[r²SCAN+rVV10] Rb2BaNpS4 (P2/m): V/N = 30.8 Å^3/atom